crystal; space group; case; theory; remark; result
diamond cubic silicon; -; substitutional Te complexed with substitutional Bi (Te_Si–Bi_Si), charge 0, spin 1/2, about C3v symmetry, nucleus: Si with 4 Si at 2.35 to 2.36 Å, 3.87 Å from the atom with the most spin, mean of 3 alike; HSE06; "probably depends on the cell's size; the isotropic part lacks core polarization"; "principal ²⁹Si hyperfine value (smallest in size) -6.93 MHz; principal ²⁹Si hyperfine value (middle in size) -7.05 MHz; principal ²⁹Si hyperfine value (largest in size) -9.46 MHz"
third intermediate in the aqueous cleavage of the Ge-Ge bond of Ge(OH)2F-GeH3 (a cluster model of germanium) by F⁻; -; "3 further explicit waters, etchant at 1 mol/L, associative path; at this point: with the bond broken and a new group on the center"; B3LYP-D4/C-PCM; -; Ge-Ge distance (bond to the leaving group) 4.389 Å
SrTiO3 (perovskite, 8 f.u. cell, 5 Sn in place of Ti); -; single stress-free SQS cell, P1, axes apc ≤ bpc ≤ cpc; r2SCAN+rVV10; "this method missed its lab check; the cell is polar, so this may be a frozen ferroelectric's response; its symmetry isn't settled; omits the quantum motion that keeps real SrTiO3 non-polar"; "soft-mode share of the ionic permittivity along a 0.19; soft-mode share of the ionic permittivity along c 0.14"
amorphous Ga-Zn oxide (Ga:Zn = 1:1); -; "O atom (bonded to 2 Ga and 1 Zn; 2.03 Å from the defect) at an O vacancy holding one H (charge +1; as H on metal; the missing O was bonded to 2 Ga and 1 Zn; nearest metals Ga at 1.8 Å, Ga at 1.9 Å, Zn at 2.6 Å, Zn at 2.9 Å and Ga at 3.3 Å)"; LAK on r2SCAN geometries; "such values missed their lab check; a learned potential made the glass"; quadrupole coupling C_Q of ¹⁷O 4.75 MHz
the reaction CHCCHCC* → CHCC* + CHC* on Al/Co-terminated CoAl(110) precovered with 6.6 O per nm²; -; 0.91 nm² cell; harmonic transition-state theory on rev-vdW-DF2; "this method missed its lab check on clean surfaces' barriers; the layer rearranges into a higher form than its reference, and a lower one may exist; the barrier may be far too high, as the top wasn't joined to the reactant; no saddle, as the path falls straight to the products"; "log10 of the forward rate constant in s⁻¹ (200 °C) -0.4; log10 of the forward rate constant in s⁻¹ (300 °C) 2.1; log10 of the forward rate constant in s⁻¹ (400 °C) 3.9; log10 of the backward rate constant in s⁻¹ (300 °C, per site at unit coverages) -2.3"
Mg in place of Ga paired with Hf in place of Ga at the 180° domain wall on (21-30) in wurtzite GaN; -; an IDB* with a kink every 2½ cells, whose step moves those kinks, charge 0, defect at (0.333, 0.667, 0) and (-0.667, -0.333, 0) of the non-polar parent's cell, one defect per 87 Å² of wall; r2SCAN+rVV10; not checked against measurements; "binding energy to the wall (positive if they attract) 0.135 eV; size of its energy difference between the two domains 0.000 eV"
Si-Si bond oxidation by H2SO5 in water (silicon cluster model SiH2F-SiH3); -; 3 additional explicit water molecules, 1 M preassociated etchant, stepwise oxidation; ωB97M-V/SMD//B3LYP-D4; this method missed its lab check; "electronic energy of the reactant complex relative to the separated reactants -26.4 kJ/mol; electronic energy of the first transition state relative to the separated reactants (Si-O forms and H transfer) 25.5 kJ/mol; electronic energy of the intermediate relative to the separated reactants (adduct) 13.2 kJ/mol; electronic energy of the second transition state relative to the separated reactants (Si-O forms, Si-Si breaks, O-O breaks and 2 H transfers) 48.5 kJ/mol; electronic energy of the product complex relative to the separated reactants -572.1 kJ/mol"
dissociation of adsorbed Hf(CH3) into adsorbed Hf and adsorbed CH3 on Si-terminated HfSi(210) (axes b < c < a); -; -; r2SCAN+rVV10//rev-vdW-DF2; this method puts whole depositions too far uphill; reaction energy (each species adsorbed separately) 1.22 eV
wurtzite AlN; P63mc; Zn on Al's site next to a vacancy of Al, charge 0, spin 1, about Cs symmetry, nucleus: Al with 4 N at 1.85 to 1.90 Å, 4.66 Å from the atom with the most spin, mean of 2 alike; HSE06; "the ground state is unsure; may be spin-contaminated; the isotropic part lacks core polarization"; "isotropic ²⁷Al hyperfine coupling a 14.6 MHz; axial ²⁷Al hyperfine coupling b (A∥ = a + 2b) -0.76 MHz"
amorphous Al2O3 with 7.2 F per nm²; -; ligand transfer F* + SiCl2(CH3)2 → Cl* + SiFCl(CH3)2, which hands Cl to a top Al atom (originally bonded to 2 O and 2 F), 1.11 nm² cell; RPBE//r2SCAN+rVV10; "not checked against measurements; one patch of a glass that a learned potential made; the surface is metastable, as it has a lower form"; "energy of the most strongly bound state found (relative to the separated reactants) -0.42 eV; reaction energy (from the most strongly bound state found to the separated products) 0.30 eV"
R3m-structured InGaZnO4 with 4.9×10²⁰ W atoms per cubic centimeter in place of 4% of its Ga atoms; -; host with Ga and Zn not mixed within a layer, neutral dopants in periodic supercell geometry, lattice held at undoped r2SCAN values, site sym. 3m; r2SCAN; "not checked against measurements; another form is close in energy, and other methods may prefer it"; "mean linear lattice strain if the cell were freed 0.195 %; lattice strain along c if the cell were freed 0.147 %; lattice strain perpendicular to c if the cell were freed 0.219 %; linear lattice strain per dopant density 3.97 Å³; calculated change in the band gap from the dopants' lattice strain alone -0.021 eV"
N(CH3)2-precovered (3.3 nm⁻²), Si-terminated NbSi2(10-12) with adsorbed NbI5; -; slab area 1.53 × 10⁻¹⁴ cm² per cell; r2SCAN+rVV10//rev-vdW-DF2; "the same calculation in rev-vdW-DF2 missed its lab check on clean surfaces; the search may have missed a lower arrangement of the layer"; adsorption energy (negative if bound) -2.89 eV